First-principles data

Task: estimate the HISS result for substitutional carbon (C_O) with additional hydrogen near the a-SiO₂/a-InGaZnO₄ heterointerface (d_int = 2.5 Å (in a-InGaZnO₄, from interface #2)) (remark: one site in one model; a metastable level in HSE06; the glass itself may hold the carrier; the passivant doesn't stay bonded at the defect; includes a wider rearrangement of the stack; an unsure charge correction; its depth differs with its charge; the same calculation in HSE06 missed its lab check).
Answer: +6/+5 CTL referenced to the VBM of amorphous InGaZnO₄ 2.88 eV

Q: What does HISS give for substitutional carbon (C_O) with additional hydrogen near the a-HfO₂/a-InGaZnO₄ heterointerface (d_int = 1.0 Å (in a-InGaZnO₄, from interface #2)) (remark: one site in one model; a metastable level in HSE06; the glass itself may hold the carrier; the passivant doesn't stay bonded at the defect; includes a wider rearrangement of the stack; the same calculation in HSE06 missed its lab check)?
A: The +4/+3 CTL referenced to the VBM of amorphous InGaZnO₄ is 2.97 eV.

Q: What does HISS give for substitutional carbon (C_O) with additional hydrogen near the a-Al₂O₃/a-InGaZnO₄ heterointerface (d_int = 0.1 Å (in a-InGaZnO₄, from interface #2)) (remark: one site in one model; the glass itself may hold the carrier; the passivant doesn't stay bonded at the defect; the defect moves or rebonds away from this site; includes a wider rearrangement of the stack; an unsure charge correction; its depth differs with its charge; the same calculation in HSE06 missed its lab check)?
A: The +7/+3 CTL referenced to the VBM of amorphous InGaZnO₄ is 3.09 eV.